Calculated properties

## gas-phase ligand exchange Co(Me-amd)2 + BH3 → CoH(Me-amd) + BH2N(C(CH3)(NCH3))(CH3), Me-amd: N,N'-dimethylacetamidinate
transition-state theory with Eckart tunneling on ωB97M-V//ωB97X-D3(BJ) results
remark: not checked against measurements; in ωB97M-V at 300 °C it's limited by collisions, so only an upper bound; a far lower saddle may exist; overstated, as the saddle lies below the reactants; the pair may be trapped as a complex; a second search found a slower path, over a saddle
log10 of the reaction efficiency k/k_coll at 100 °C in the high-pressure limit: 0.0
log10 of the reaction efficiency k/k_coll at 200 °C in the high-pressure limit: 0.0
log10 of the reaction efficiency k/k_coll at 300 °C in the high-pressure limit: 0.0
log10 of the reaction efficiency k/k_coll at 400 °C in the high-pressure limit: 0.0

## Mg_3 cluster on the clean AlN(10-10) surface, lowest-energy geometry found, no chemical reaction with the support
DFT (PBEsol) results
remark: the same calculation in r2SCAN+rVV10 missed its lab check
island binding energy per atom with respect to well-separated adatoms (> 0 if bound): 0.02 eV
energy per atom relative to the bulk metal: 0.26 eV
average binding energy per atom of the supported cluster, free-atom reference (positive = bound): 1.46 eV

## germanium (Ge), bismuth substitutional next to an indium substitutional, charge-state-specific ground-state geometry
DFT (r2SCAN) results
V_rel (q = 0): 27.2 Å3
slope of the defect formation energy versus biaxial strain in the (001) plane (tensile positive) for charge state 0: -159 meV/%
strain derivative of the defect formation energy for uniaxial stress along [110] (tensile strain positive), charge state 0, minimum over defect orientations: -82 meV/%
dE_f/dε for uniaxial stress ∥ [110] (ε > 0 in tension, q = 0, max. over orientations): -73 meV/%

## hexagonal lanthanum(III) oxide (P-3m1, trigonal), titanium atom occupying a lanthanum lattice site, charge 0, spin 1/2, about Cs symmetry, nucleus: O with 5 La at 2.45 to 2.80 Å, 3.35 Å from the atom with the most spin
PBEsol on HSE06 geometries results
isotropic part of the ¹⁷O hyperfine tensor: -0.97 MHz
axial component of the ¹⁷O hyperfine tensor, (A∥ − A_iso)/2: -0.09 MHz
¹⁷O quadrupole coupling constant: 0.71 MHz
spin density integrated over the atom's Voronoi cell: 0.001 electrons

## non-crystalline HfO2 carrying 6.7 OH per nm² of surface, W atom (in Cl5W; bonded to 5 Cl, and to O of the surface) of reacted WCl6 (split into Cl5W (on Hf and O) and Cl (on Hf)), at a coverage of 0.84/nm²
r2SCAN ΔSCF on r2SCAN+rVV10 geometries results
remark: not checked against measurements; one small patch, and a learned potential made the glass; other products may be lower; less sure for a transition metal in a compound
W 4f7/2 initial-state shift vs. W bound to 6 Cl in WCl6(g): -1.28 eV

## interstitial H near the interface of HfO2 on Ga-terminated GaAs(001), 2.5 Å into the GaAs from interface 2, the lower cation-terminated (001) face of GaAs against HfO2, bonded to 1 As at charge +1, bonded to 1 Ga at charge -1
TASK results
remark: one site in one model; a metastable level in HSE06; the same calculation in HSE06 missed its lab check
defect transition level (+1/0) above EV of GaAs: 1.08 eV

## reaction Co(tmeda)Cl2* → CoCl2* + tmeda* on Si-terminated CoSi2(111) precovered with 2.7 N(CH3)2 per nm², 1.49 nm² cell, tmeda: tetramethylethylenediamine
optB88-vdW//rev-vdW-DF2 results
remark: the same calculation in rev-vdW-DF2 missed its lab check on clean surfaces' barriers; a bond is so stretched that an adsorbate may be little more than its pieces; includes a transfer of charge that depends on the cell, and is probably overstated; DFT didn't follow the whole path; further bonds break past the saddle
transition-state energy relative to the adsorbed reactant: 0.76 eV

## elementary step CH3OH(ad) → CH2OH(ad) + H(ad) on acac-modified Mo(321) (ligand density 1.8 nm⁻²), 1.67 nm² cell, acac: acetylacetonate
rev-vdW-DF2 results
remark: the layer has a lower arrangement that the search missed
dTS(C-H), breaking bond: 1.35 Å
transition-state imaginary-mode wavenumber with immobile slab atoms, sign dropped: 787 cm-1
transition-state net Bader charge of the adsorbate: -0.31 e
ZPE correction to Ea,fwd: -0.15 eV

## silicon carbodiimide nitride (Si2CN4) (Aea2, orthorhombic), barium atom occupying a carbon lattice site
DD-RSH-CAM results
remark: this charge state isn't settled
nearest-neighbour Ba–N distance, charge state +1: 2.67 Å
Ba dopant offset from the lattice site at q = +1: 2.01 Å
nearest-neighbour Ba–N distance, charge state -1: 2.45 Å
Ba dopant offset from the lattice site at q = -1: 1.90 Å
nearest-neighbour Ba–N distance, charge state -2: 2.26 Å
Ba dopant offset from the lattice site at q = -2: 1.72 Å

## fluorinated monoclinic ZrO2(-111), with 18.0 F per nm², reaction Zr(HCOO)* + 3 F* → Zr vacancy + ZrF3(HCOO)(g) at a top Zr atom (originally bonded to 6 F; already out on the surface, 6.4 Å from its lattice site), in a rebuilt form of the surface, 1.33 nm² cell
r2SCAN+rVV10 results
remark: not checked against measurements; includes a rearrangement of the surface; the surface has many rebuilt forms, and lower ones may exist; the surface is metastable, as it has a lower form
desorption energy of the etching product: 3.20 eV

## platinum dialuminide (PtAl2) (Fm-3m, cubic), C1 (fluorite) structure, hydrostatic pressure held at 8 GPa, pulled along [111] with the remaining stresses relaxed to that hydrostatic state, stress and strain zeroed after pressurization
DFT (PBEsol) results
remark: past the first instability in r2SCAN
true tensile stress σ at ε = 25%: 20.0 GPa
true tensile stress σ at ε = 27.5%: 21.2 GPa
true tensile stress σ at ε = 30%: 22.1 GPa
true tensile stress σ at ε = 32.5%: 22.9 GPa
true tensile stress σ at ε = 33.8%: 22.7 GPa
true tensile stress σ at ε = 35%: 21.6 GPa

## reaction Ru(chd)(CO)3* → Ru(cyclo[CH2CHCHCHCHCH])(CO)3* + H* on Ru(10-15) precovered with 11.8 H per nm², 1.69 nm² cell, chd: 1,3-cyclohexadiene
rev-vdW-DF2 results
dTS(C-H), breaking bond: 1.71 Å
transition-state imaginary-mode wavenumber with immobile slab atoms, sign dropped: 647 cm-1
transition-state net Bader charge of the adsorbate: -1.27 e
ZPE correction to Ea,fwd: -0.26 eV

## (100) facet of HfF4, ligand transfer F* + WCl6 → Cl* + WFCl5, which hands Cl to a top Hf atom (originally bonded to 6 F), in-plane supercell area: 1.52 nm2
transition-state theory on ωB97M-V//r2SCAN+rVV10 results
remark: r2SCAN+rVV10 missed its lab check on barriers
log10 of the rate per vacant site in s⁻¹ for barrier crossing from the gas phase, 1 Torr and 150 °C: 2.2
log10 of the rate per vacant site in s⁻¹ for barrier crossing from the gas phase, 1 Torr and 250 °C: 1.8
log10 of the rate per vacant site in s⁻¹ for barrier crossing from the gas phase, 1 Torr and 350 °C: 1.5
log10 k (k in s⁻¹) at 150 °C, starting from the adsorbed state: 3.7
log10 k (k in s⁻¹) at 250 °C, starting from the adsorbed state: 5.4
log10 k (k in s⁻¹) at 350 °C, starting from the adsorbed state: 6.5

## gallium(III) nitride (GaN), iron atom occupying a gallium lattice site next to interstitial beryllium, charge +1, spin 2, about Cs symmetry, nucleus: Ga with 4 N at 1.88 to 2.02 Å and 1 Be at 2.27 Å, 3.6 Å from the atom with the most spin, mean of 2 alike
r2SCAN on HSE06 geometries results
remark: the isotropic part lacks core polarization; in a test radical the isotropic part was over 25% off the all-electron value
⁶⁹Ga isotropic hyperfine coupling: 7.91 MHz
dipolar hyperfine coupling T(⁶⁹Ga) (A∥ = A_iso + 2T): 0.72 MHz

## SiH2I2* → SiH2I* + I* step on Ni-terminated δ-Ni2Si(100), indexed with b < a < c, at an Si precoverage of 13.4 nm⁻², periodic surface cell of 1.05 square nanometres
optB88-vdW//rev-vdW-DF2 results
remark: not checked against measurements; the surface itself rearranges
surface reaction energy ΔE, each adsorbate in its own cell: -1.48 eV

## OH/H-terminated Si(100)-(2×1) (one of each per dimer, all OH on the same side of the dimer row), surface O atom (bonded to Si, and to Si of the adsorbate; 0.1 Å below the adsorbate-free surface's top heavy atom; one of 2 alike) beside the adsorbed product of the step O-H* + O-SiH2Cl* → (O)2SiH2* + HCl (earlier: SiH2Cl2 binds at O-H and loses Cl as HCl), at a coverage of 0.85/nm²
r2SCAN ΔSCF on r2SCAN+rVV10 geometries results
remark: its lab check passed, but had no case like this; the surface is metastable, as it has a lower form; the product may have lower forms
EB(O 1s) (adsorbate-free surface E_vac = 0, calibrated to one experimental line): 536.03 eV

## gas-phase abstraction step Al(CH3CH(CH3)O)(CH3)2 + F → Al(CH3C(CH3)O)(CH3)2 + HF
ωB97X-D3(BJ) results
length of the reacting C–H bond in the first reactant: 1.11 Å
Mayer bond order of the reacting C-H bond in the first reactant: 0.92
net charge on the Al atom in reactant 1 by Hirshfeld partitioning: 0.61 e
net atomic charge on the first reactant's reaction-site C from Hirshfeld population analysis: 0.03 e

## AlH(CH3)2 adsorbed on Al-terminated Al3Ta(110) precovered with 5.7 I per nm², periodic surface cell of 1.4 square nanometres
optB88-vdW//rev-vdW-DF2 results
remark: the same calculation in rev-vdW-DF2 missed its lab check on clean surfaces; an adsorbed state may be short-lived; it binds differently on the clean surface
E_ads − E_ads(clean surface), positive if weaker: 0.11 eV

## zinc(II) selenide (ZnSe), chlorine atom occupying a selenium lattice site next to an indium atom occupying a zinc lattice site, charge state 0
DFT (r2SCAN) results
Bader charge of one Zn atom 2.4 Å from the defect center: 0.70 e
mean Bader charge on 2 Zn atoms at 3.0 Å from the defect centre: 0.86 e
Bader charge of one Se atom 3.4 Å from the defect center: -0.81 e
mean Bader charge on 2 Se atoms at 3.9 Å from the defect centre: -0.82 e
mean Bader charge on 2 Se atoms at 4.0 Å from the defect centre: -0.81 e
Bader charge of one Se atom 4.1 Å from the defect center: -0.80 e

## diffusion of the interstitial H along the coincidence interface of Si-terminated CoSi2(111) with Ti(0001), commensurate 7:12 supercell, rotated 10.9°, with Ti strained -2.2%/-2.2%
DFT (PBEsol) results
remark: the same calculation in r2SCAN missed its lab check; an idealized interface; the defect probably lies lower away from the interface; not relaxed in its magnetic state; the interface was relaxed in a higher electronic state
segregation energy of the defect from the CoSi2 lattice interior (negative = trapped at the boundary): -1.38 eV

## bare (110)-oriented tungsten surface, surface W atom (bonded to 10 W, and to Ti of the adsorbate; level with the adsorbate-free surface's top heavy atom) beside the adsorbed product of the step TiCl4 → TiCl3* + Cl*, at a coverage of 0.88/nm²
r2SCAN ΔSCF on r2SCAN+rVV10 geometries results
remark: its lab check passed, but had no case like this; the product may have lower forms
W 4f7/2 core-level binding energy relative to EF (calibrated against one experimental peak): 30.92 eV
tungsten 4f7/2 core-electron binding energy shift (ΔCEBE) from the same level in the substrate: -0.47 eV
initial-state contribution to the W 4f7/2 core-level shift relative to the substrate peak: -0.41 eV
core-hole screening contribution to the W 4f7/2 BE shift relative to the substrate signal: -0.06 eV

## encounter complex in the gas-phase protolytic reaction of RhCl3 with CH3SH yielding Rh(CH3S)Cl2 and HCl, S = 0
PW6B95-D3(BJ)//ωB97X-D3(BJ) results
remark: not checked against measurements; a ground state's spin is unsure
enthalpy at 298 K with respect to the infinitely separated reactants: -143.6 kJ mol⁻¹

## non-crystalline In-Zn oxide of metal composition In:Zn = 1:5, O atom (neighbours Zn at 2.00 Å (which has 4 O), Zn at 2.00 Å (4 O), Zn at 2.06 Å (4 O), Zn at 2.08 Å (3 O), Zn at 2.20 Å (4 O); 4.05 Å from the defect) at an O vacancy holding one H (charge 0; as H on metal; the missing O was bonded to 1 In and 3 Zn; nearest metals Zn at 1.7 Å, Zn at 2.0 Å, Zn at 2.2 Å, In at 2.7 Å and Zn at 3.2 Å)
DFT (r2SCAN) results
remark: a learned potential made the glass
s-channel spin population in the atom's projector augmented-wave sphere: 0.005 electrons
p-projected spin density integrated over the atomic PAW sphere: 0.083 electrons

## titanium disilicide (TiSi2) (Cmcm, orthorhombic), platinum atom occupying a silicon lattice site, lowest-energy inequivalent site
PBEsol on r2SCAN geometries results
remark: not checked against measurements
solution energy of Pt relative to bulk Pt and bulk Si: -0.76 eV